At the r²SCAN level, Ag3Zn12Al (space group P4/mmm) shows a resistivity–mean free path product along the worst axis of 10.6 ×10⁻¹⁶ Ω m².
According to r²SCAN, Sr3Mg7Pt4 (space group C2/m) has a resistivity–mean free path product along the worst axis of 26.0 ×10⁻¹⁶ Ω m².
At the r²SCAN level, Sr3Cu2In9 (space group Immm) shows a resistivity–mean free path product along the worst axis of 25.9 ×10⁻¹⁶ Ω m².
According to r²SCAN, La3CoIn (space group R-3c) has a resistivity–mean free path product along the worst axis of 16.5 ×10⁻¹⁶ Ω m².